First-principles data

According to PBEsol+D3(BJ), the (010) facet of orthorhombic In3 P2 Sb1 (Imm2, No. 44) (t_film = 6.4 Å) has a work function Φ of 4.45 eV.
At the LDA level, the (101) facet of beta-Sn (I41/amd, No. 141) (t_film = 11.3 Å) shows a work function Φ of 4.29 eV. In experiments on Sn (I41/amd), the work function is 4.38 eV (average of many determinations).
At the PBEsol level, the (11-20) surface of Ag2Cu2Al (R3m) (4.2 Å film) shows a work function Φ of 4.53 eV.
According to vdW-DF2, the (10-10) facet of trigonal Cd1 Ni1 Sn2 (P-3m1, No. 164) (t_film = 14.6 Å) has a work function Φ of 4.12 eV.
At the vdW-DF-C09 level, the (110) facet of tetragonal Mo1 N1 Ti1 (I41md, No. 109) (t_film = 5.9 Å) shows a work function Φ of 3.26 eV.
At the rev-vdW-DF2 level, the (10-10) facet of rhombohedral Cu1 Mn1 (R-3m, No. 166) (t_film = 4.9 Å) (remark: doubtful) shows a work function Φ of 4.58 eV.
According to PBE, a (110)-oriented film of Be1 Os2 Si1 (approximately 8 Å thick, indexed in the ordered unit cell, with Cd on the outermost Be sites) has a work function Φ of 4.36 eV.
At the PBEsol level, a (001)-oriented film of C1 Ta1 (around 9 Å in thickness) shows a work function Φ of 3.61 eV.
According to LDA, the (11-20) facet of hexagonal Cu1 Ti1 (P-6m2, No. 187) (t_film = 7.9 Å) has a work function Φ of 3.04 eV.
According to PBEsol, a (11-20) film of AlCu (about 8 Å thick ({110} on the underlying cubic axes), with Rh for the outermost Cu) has a work function Φ of 4.58 eV.
At the PBEsol+D3(BJ) level, the (111) facet of cubic In3 La1 (Pm-3m, No. 221) (t_film = 10.9 Å) shows a work function Φ of 3.57 eV.
According to RPBE, the (010) facet of orthorhombic C1 Hf1 N2 Ti2 (Imm2, No. 44) (t_film = 6.5 Å) has a work function Φ of 2.69 eV.
According to vdW-DF-cx, an atomically thin sheet of monoclinic Hf3 S3 Se5 Ta1 (Pm, No. 6) (2 ML) has a work function Φ of 5.24 eV.
According to r2SCAN, the (010) facet of orthorhombic Al6 Ni1 Pt2 Ru3 (Cmmm, No. 65) (t_film = 6.4 Å) has a work function Φ of 4.83 eV.
According to revPBE, the (0001) facet of β-MoSi2 (t_film = 4.4 Å) has a work function Φ of 4.07 eV. In the lab, MoSi2 (I4/mmm) shows a work function of 4.73 eV.
At the PBE level, a (10-10)-oriented film of C1 Ta2 (thickness ≈ 8 Å, V substituted for the outermost Ta) shows a work function Φ of 3.37 eV.